{"formula": "partially F-terminated AlN(0001) (three F to every four top Al atoms)", "case": "N atom (bonded to H and 2 C, and to Al of the surface; donating 2 H bonds to F) of intact adsorbed HNMe2, coverage 1.00 × 10¹⁴ cm⁻²", "xc": "r2SCAN ΔSCF on r2SCAN+rVV10 geometries", "remark": "not checked against measurements; the slab has an unscreened polarization field; a bond of the surface opens", "N 1s binding energy shift referenced to N bonded to H and 2 C in gaseous HNMe2 [eV]": 1.31, "initial-state part of the N 1s shift (relative to N bonded to H and 2 C in gaseous HNMe2) [eV]": 3.02, "final-state (screening) part of the N 1s shift (relative to N bonded to H and 2 C in gaseous HNMe2) [eV]": -1.71}